Task: estimate the r2SCAN + one-dimensional multiphonon theory with HSE06 coupling result for a defect pair of the O vacancy and a Sc atom occupying a Hf lattice site in ordered Hf0.5Zr0.5O2 in Pc, monoclinic (2Hf+2Zr-coordinated O site (mean 2.19 Å), net spin polarization 1 μB in the 0 charge state and 0 μB in the -1 charge state, 0 state taken in its metastable configuration) (remark: such values missed their lab check badly, and real capture can be far faster).
Answer: direct multiphonon electron capture cross-section at room temperature, charge state 0 2.4e-16 cm²

Q: What does HISS + one-dimensional multiphonon theory with HSE06 coupling give for a C interstitial in Si (net spin moment: 1 μB for charge +1, 0 μB for charge 0) (remark: other routes probably dominate; such values missed their lab check badly, and real capture can be far faster)?
A: The direct multiphonon electron capture cross-section at room temperature, charge state +1 is 1.5e-22 cm² and the hole capture cross section by direct multiphonon emission at room temperature for the defect in charge state 0 is 2.3e-17 cm².

Task: estimate the HISS + one-dimensional multiphonon theory with HSE06 coupling result for a defect pair of a F interstitial and a Li atom occupying a Ga lattice site in GaN (net spin moment: 1 μB for charge 0, 0 μB for charge -1) (remark: the same atoms are lower as another defect; from an extrapolated curve; near or past the s-wave limit, so it only shows fast capture; such values missed their lab check badly, and real capture can be far faster).
Answer: hole capture cross section by direct multiphonon emission at room temperature for the defect in charge state -1 2e-14 cm²

Task: estimate the HISS + one-dimensional multiphonon theory with HSE06 coupling result for a Cr atom occupying a Ge lattice site in tetragonal GeO2 (net spin moment: 2 μB for charge 0, 3 μB for charge -1) (remark: other routes probably dominate; such values missed their lab check badly, and real capture can be far faster).
Answer: hole capture cross section by direct multiphonon emission at room temperature for the defect in charge state -1 2.4e-15 cm²

Q: What does HISS + one-dimensional multiphonon theory with HSE06 coupling give for Ga on Ti's site in rutile TiO2 in P42/mnm (net spin 2 μB at charge +1 and 1 μB at charge 0) (remark: depends on the cell's size; from an extrapolated curve; other routes probably dominate; such values missed their lab check badly, and real capture can be far faster)?
A: The direct multiphonon electron capture cross-section at room temperature, charge state +1 is 2.6e-24 cm².

Task: estimate the HSE06 + one-dimensional multiphonon theory result for a defect pair of a H interstitial and an Y atom occupying a Hf lattice site in monoclinic HfO2 in P21/c, monoclinic (net spin moment: 0 μB for charge 0, 1 μB for charge -1) (remark: one charge is never the lowest (negative U); from an extrapolated curve; such values missed their lab check badly, and real capture can be far faster).
Answer: direct multiphonon electron capture cross-section at room temperature, charge state 0 5.3e-16 cm², direct multiphonon electron capture cross-section at 150 K, charge state 0 6.1e-17 cm², direct multiphonon electron capture cross-section at 450 K, charge state 0 1.5e-15 cm², direct multiphonon electron capture coefficient at room temperature for the defect in charge state 0 4.9e-09 cm³/s and Eσ for electron capture near 300 K, initial charge state q = 0 0.08 eV

Task: estimate the DD-r2SCAN + one-dimensional multiphonon theory with HSE06 coupling result for a defect pair of the O vacancy and a Ti atom occupying a Ga lattice site in β-Ga2O3 (mean bond lengths 2.00 Å to the 6 O neighbours of the Ga site and 1.87 Å to the 3 Ga neighbours of the O site, net magnetization 1 μB at charge +2 and 0 μB at charge +1, metastable configuration of charge +2) (remark: one charge is never the lowest (negative U); the pair isn't bound at some charges; other routes probably dominate; such values missed their lab check badly, and real capture can be far faster).
Answer: direct multiphonon electron capture cross-section at room temperature, charge state +2 7.5e-18 cm²

Task: estimate the r2SCAN + one-dimensional multiphonon theory with HSE06 coupling result for a defect pair of the O vacancy and an Y atom occupying an Al lattice site in sapphire (Al2O3) (overall spin moment 0 μB when the defect charge is +2, 1 μB when it is +1, metastable arrangement when it is +2) (remark: other routes probably dominate; such values missed their lab check badly, and real capture can be far faster).
Answer: hole capture cross section by direct multiphonon emission at room temperature for the defect in charge state +1 9.7e-23 cm²

Task: estimate the HSE06 + one-dimensional multiphonon theory result for a defect pair of the O vacancy and a Zr atom occupying a Si lattice site in α-quartz SiO2 in P3221, trigonal (net spin moment: 1 μB for charge +1, 0 μB for charge 0) (remark: one charge is never the lowest (negative U); such values missed their lab check badly, and real capture can be far faster).
Answer: hole capture cross section by direct multiphonon emission at room temperature for the defect in charge state 0 7.8e-19 cm², hole capture cross section by direct multiphonon emission at 150 K for the defect in charge state 0 5.9e-19 cm², hole capture cross section by direct multiphonon emission at 450 K for the defect in charge state 0 1.4e-18 cm², direct multiphonon hole capture coefficient at room temperature for the defect in charge state 0 4.5e-12 cm³/s and apparent activation energy Eσ for hole capture at charge 0, from the cross-section near 300 K 0.03 eV

Q: What does DD-r2SCAN + one-dimensional multiphonon theory with HSE06 coupling give for a H interstitial in zircon-type ZrSiO4 (overall spin moment 1 μB when the defect charge is 0, 0 μB when it is -1, metastable arrangement when it is 0) (remark: one charge is never the lowest (negative U); one vibration describes it poorly; such values missed their lab check badly, and real capture can be far faster)?
A: The direct multiphonon electron capture cross-section at room temperature, charge state 0 is 1.1e-15 cm².

Q: What does HSE06 + one-dimensional multiphonon theory give for W on Al's site in wurtzite AlN in P63mc (net spin 3 μB at charge 0 and 4 μB at charge -1) (remark: the spin is unsure; depends on where the coupling is taken; such values missed their lab check badly, and real capture can be far faster)?
A: The direct multiphonon electron capture cross-section at room temperature, charge state 0 is 5e-15 cm², the direct multiphonon electron capture cross-section at 150 K, charge state 0 is 5.8e-15 cm², the direct multiphonon electron capture cross-section at 450 K, charge state 0 is 4.9e-15 cm², the direct multiphonon electron capture coefficient at room temperature for the defect in charge state 0 is 1.1e-07 cm³/s and the Eσ for electron capture near 300 K, initial charge state q = 0 is 0.00 eV.